Calculated properties

nickel monosilicide (NiSi) in Pnma, orthorhombic, Au-on-Ni substitution, rich limits from the elemental reference phases or the onset of spontaneous vacancy formation, neglecting secondary compound phases by optB86b-vdW on r2SCAN geometries (remark: not checked against measurements) -> dissolution energy of Au from bulk Au (Ni-rich) 1.77 eV, dissolution energy of Au from bulk Au (Si-rich) 0.79 eV
gaseous GaCl3(NCMe), name: (acetonitrile)trichlorogallium by r2SCAN-D4//ωB97X-D3(BJ) (remark: not checked against measurements) -> vertical IP 9.91 eV, adiabatic ionization energy (AIE) 9.63 eV, AEA (anion consists of loosely bound fragments) 1.60 eV, anion vertical detachment energy (anion consists of loosely bound fragments) 3.79 eV
gas-phase dissociative electron attachment e⁻ + AlMe2(iBu) → AlMe2 + iBu⁻ by B2GP-PLYP-D3(BJ)//ωB97X-D3(BJ) (remark: not checked against measurements) -> thermochemical threshold at 0 K 3.31 eV
CuAu-ordered GaAlAs2 in P-4m2, Si on As's site, an ordered alloy by HSE06 (remark: not checked against measurements) -> most positive stable charge state 0.00 e, lowest stable charge state -1 e
InGaZnO4 in the amorphous state, O atom (bonded to 3 In and 1 Ga; 3.86 Å from the defect) at an O vacancy (charge +2; the missing O was bonded to 1 In and 3 Zn; nearest metals Zn at 2.0 Å, In at 2.2 Å, Zn at 2.4 Å, Zn at 2.7 Å and Zn at 3.3 Å) by LAK on r2SCAN geometries (remark: such values missed their lab check; a learned potential made the glass; includes a lasting rearrangement of the glass) -> NQCC C_Q for ¹⁷O 2.03 MHz
4H-SiC in P63mc, N on C's site next to a vacancy of Si, 4H polytype, charge -2, spin 1/2, on the hexagonal site of C and the quasi-cubic site of Si, about C1 symmetry, nucleus: C with 4 Si at 1.87 to 1.90 Å, 2.91 Å from the atom with the most spin by HSE06 -> smallest-magnitude principal value of the ¹³C hyperfine tensor 13.1 MHz, middle principal component of the carbon-13 HFC tensor (ordered by magnitude) 13.2 MHz, ¹³C hyperfine tensor eigenvalue with the largest absolute value 25.8 MHz, part of the ¹³C hyperfine constant a_iso due to core-electron spin polarization -4.14 MHz
+2 charge state of the peroxide created when holes self-trap in amorphous 1:2:1 In-Ga-Zn oxide, on atoms within a few Å of an O site at the top of the valence band, originally bonded to Ga at 1.78 Å, Zn at 1.96 Å, In at 2.02 Å, Fermi level at the conduction band minimum, against the perfect film by HISS (remark: a learned potential made the glass; not checked against measurements, and a related check on crystals missed; one site in one model; includes a lasting rearrangement of the glass) -> E^f (q = +2) 4.70 eV
Al(C2H5)Br* ⟶ Al(C2H5)* + Br* at the Al-terminated (110) facet of γ-phase TiAl by r2SCAN+rVV10//rev-vdW-DF2 (remark: the same calculation in rev-vdW-DF2 missed its lab check; the slab's lower magnetic state isn't used) -> activation energy from the adsorbed reactant 0.12 eV
MoO2Cl2 adsorbed on bare Cu(100), coverage 0.99 per nm², reacted: split into MoO2Cl (on Cu) and Cl (on Cu), 1 Mo-Cl bond opened by rev-vdW-DF2 (remark: the same calculation in r2SCAN+rVV10 missed its lab check; other products may be lower) -> adsorption energy of the reacted state relative to the gas-phase molecule (negative if exothermic) -1.76 eV
a-InGaZnO (In:Ga:Zn = 2:3:1), O atom (bonded to 2 In and 2 Ga; 3.30 Å from the defect) at interstitial H (charge -1; as a hydroxyl; nearest metals Ga at 2.5 Å, In at 2.5 Å, Ga at 2.6 Å, Ga at 3.0 Å and Ga at 3.0 Å) by LAK on r2SCAN geometries (remark: such values missed their lab check; a learned potential made the glass; it may ionize in a larger cell; metals trap two of the electrons, and in HSE06 such forms are almost never as stable as charge +1) -> NQCC C_Q for ¹⁷O 3.63 MHz
tantalum disilicide (TaSi2) in P6_222, hexagonal, vacancy-assisted Na migration, substituting for Si, as a complex with a vacant Si site by optB86b-vdW on r2SCAN geometries (remark: not checked against measurements) -> vacancy–solute binding energy, positive for attraction 0.46 eV
amorphous HfO2 with 6.7 F atoms/nm², surface Hf atom (bonded to 3 O and 4 F, and to N of the adsorbate; 2.7 Å below the adsorbate-free surface's top heavy atom) beside intact adsorbed aniline, adsorbate coverage of 0.84 per nm² by HSE06 ΔSCF on r2SCAN+rVV10 geometries (remark: its lab check passed, but had no case like this; one small patch, and a learned potential made the glass; the surface is metastable, as it has a lower form; its calibration, in a metal, may not carry over; less sure for a transition metal in a compound) -> Hf 4f7/2 binding energy (referenced to the vacuum level of the adsorbate-free surface, calibrated to one measured line) 22.68 eV
monocation [AuCl2(H2O)2]⁺ in water solution, singlet, square-planar structure by ωB97M-V/SMD//B3LYP-D4 with no outer waters -> intrinsic atomic orbital (IAO) charge of the Au atom 1.30 e, IAO charge per coordinated Cl (avg.) -0.38 e, average net charge per water ligand from IAO population analysis 0.24 e, charge of the most positive hydrogen atom in the intrinsic atomic orbital basis 0.468 e
4-layer stack of InSe in AbbA BccB CbbC AccA stacking, bottom-up stacking notation, uppercase anions by rev-vdW-DF2 (remark: not checked against measurements) -> van der Waals gap between the facing atomic planes of layers 1 and 2 from the bottom 3.004 Å, van der Waals gap between the facing atomic planes of layers 2 and 3 from the bottom 3.073 Å, van der Waals gap between the facing atomic planes of layers 3 and 4 from the bottom 3.004 Å
atomic C adsorbed on Ru/Si-terminated CsCl-type RuSi(110) by RPBE//rev-vdW-DF2 (remark: the same calculation in rev-vdW-DF2 missed its lab check) -> E_form using CH4 gas and H2 gas as references 2.74 eV
the gas-phase dissociative ionization e⁻ + TeO2Cl2 → TeOCl2⁺ + O + 2 e⁻ by ωB97M-V//ωB97X-D3(BJ) (remark: not checked against measurements; unsure, as CCSD(T) disagrees) -> thermochemical threshold at 0 K 12.10 eV
aluminium nitride (AlN), Ge-on-Al substitution, -1 charge state, 1 × 10²⁰ defects per cm³, excluding scattering by free carriers, isotropic average by PBEsol (partly with r2SCAN force constants) + T-matrix and Boltzmann transport (remark: the same calculation in r2SCAN missed its lab check on dopants that give free carriers; the defect's scattering is probably a little low) -> k_L (T = 300 K, boundary scattering length 20 nm) 25.7 W/m-K, k_L (T = 300 K, boundary scattering length 100 nm) 48.3 W/m-K, k_L (T = 300 K, boundary scattering length 1000 nm) 67.9 W/m-K
gaseous InHFCl, name: chlorofluorohydridoindium by B2GP-PLYP-D3(BJ)//ωB97X-D3(BJ) (remark: not checked against measurements) -> vertical IP 11.66 eV, adiabatic ionization energy (AIE) 10.92 eV, electron affinity (vertical) 0.29 eV, adiabatic electron affinity E_ea 1.60 eV, first VDE of the corresponding monoanion 2.67 eV
gaseous GeF, name: fluorogermylidyne radical by ωB97M-V//ωB97X-D3(BJ) -> proportion of Ge 4p character in the vertically ionised molecular orbital 90 %, proportion of F 2p character in the vertically ionised molecular orbital 6 %, RMS radius of the orbital vacated by vertical ionization 1.7 Å
ligand substitution in water (C2O4²⁻ + [Ga(H2O)6]³⁺ ⇌ [Ga(C2O4)(H2O)4]⁺ + 2 H2O), ligand, in any protonation state: oxalate by LC-ωPBE-D3(BJ)/SMD//B3LYP-D4 with no outer waters (remark: the same calculation in ωB97M-V/SMD missed its lab check; the method's mean absolute error on like measurements is 8.8 log units) -> binding constant expressed as log10 K at 25 °C 24.7
wurtzite AlN with B on 16.7% of the cation sites, (0001) film at +2% biaxial strain, one quasi-random Al40B8N48 cell, single domain by LDA (remark: the same calculation in r2SCAN+rVV10 missed its lab check) -> d33,eff of a clamped film along the film normal 5.94 pm/V
gaseous AsH(NHMe)2, name: bis(methylamino)arsine by CCSD(T)//ωB97X-D3(BJ) (remark: not checked against measurements) -> vertical IP 8.59 eV, adiabatic ionization energy (AIE) 7.97 eV
Si3Ge (P-4m2) with a substitutional B concentration of 1.9×10²⁰/cm³ (1.56% of Ge lattice sites), periodically doped ordered alloy, neutral impurities, r2SCAN cell parameters from before doping, excluding SOC by TASK on r2SCAN geometries (remark: not checked against measurements) -> rigid-band Fermi energy measured downward from the valence band edge of the dopant-free host at matched hole density 0.138 eV, DOS at the Fermi level in the rigid-band approximation (undoped host, same hole density) 2.3e+21 per eV per cm³
gas-phase reaction Mo(OEt)4 → Mo(OEt)3 + OEt by PBE0-D3(BJ) (remark: not checked against measurements) -> BDE_298 297.6 kJ/mol, reaction entropy change at 298 K, 1 bar 189 J/(mol K)
a-InGaZnO (In:Ga:Zn = 5:1:3), In atom (bonded to 5 O; to 6 O without the defect; 2.99 Å from the defect) at interstitial H (charge -1; as H on metal; nearest metals Zn at 1.6 Å, Zn at 1.7 Å, Zn at 2.9 Å, In at 2.9 Å and Ga at 3.0 Å) by HSE06 on r2SCAN geometries (remark: such values missed their lab check, which had only other elements; a learned potential made the glass; usually not the lowest form at this charge) -> quadrupole coupling constant C_Q of ¹¹⁵In 258 MHz
AlEt3 adsorbed on Si(100)-(2×1), with one Cl on each dimer atom, molecularly adsorbed at 0.85 per nm² by rev-vdW-DF2//r2SCAN+rVV10 (remark: not checked against measurements; counts from the monomer, though the vapour can be largely dimers; at best metastable, as a reacted form is lower in r2SCAN+rVV10) -> adsorption energy (negative if bound) -0.51 eV
the gas-phase dissociative electron attachment e⁻ + C6F6 → C6F5⁻ + F, parent molecule: hexafluorobenzene by r2SCAN-D4//ωB97X-D3(BJ) (remark: not checked against measurements) -> thermochemical threshold at 0 K 2.11 eV
fully passivated Ge(100)-2×1 with one OH on each dimer atom along one side of the row and one H on each along the other, band of the O-H stretch of OH bonded to Ge and Hf (one mode per cell) at the reacting site after the step O-H* + HfCl4 → O-HfCl3* + HCl, lateral cell size 1.3 nm² by rev-vdW-DF2 (remark: the product may have lower forms) -> harmonic vibrational frequency 3501 cm⁻¹
amorphous indium-zinc oxide (1:5 In:Zn), In atom (bonded to 6 O at 2.09 to 2.25 Å), pristine structure from quench run 1 by r2SCAN with semicore states (remark: such values missed their lab check, which had only other elements; a learned potential made the glass) -> quadrupole coupling constant C_Q of ¹¹⁵In -90 MHz
OH-terminated amorphous SiO2 (4.1 OH nm⁻²), reaction C4H12NSi* + H2 → C4H13NSi + H* at a full inhibitor layer of bis(dimethylamino)dimethylsilane (bound by SiMe2(NMe2)2 + H* → SiC4H12N* + C2H7N; 2.1 per nm²), 10 Pa gas pressure, 1.45 nm² cell by transition-state theory on rev-vdW-DF2//r2SCAN+rVV10 (remark: r2SCAN+rVV10 missed its lab check on layers' densities and losses; one patch of a glass that a learned potential made; the loss may only thin the layer; the slab has a lower form) -> log10(r_net / s⁻¹) per site at 150 °C, competing reactions neglected -26.2, log10(r_net / s⁻¹) per site at 250 °C, competing reactions neglected -20.7, log10(r_net / s⁻¹) per site at 350 °C, competing reactions neglected -16.9, log10(r_net / s⁻¹) per site at 450 °C, competing reactions neglected -14.2
gaseous Hf(NHMe)4, name: tetrakis(methylamido)hafnium by r2SCAN-D4//ωB97X-D3(BJ) (remark: not checked against measurements) -> vertical IP 7.28 eV, adiabatic ionization energy (AIE) 6.99 eV
oxygen-vacancy–nitrogen complex near the interface of an amorphous HfO2 film on amorphous In3GaZn2O8, 0.5 Å into the a-In3GaZn2O8 from interface 1 by HISS (remark: one site in one model; a lower structure may be missing; includes a wider rearrangement of the stack; not checked against measurements) -> defect passivation energy, N2 molecule reference, mid-gap Fermi level of amorphous In3GaZn2O8 (negative = energy released) 1.20 eV, passivation reaction energy with NH3 as source and 3/2 H2 as by-product, E_F at mid-gap of amorphous In3GaZn2O8 (negative if exothermic) 2.42 eV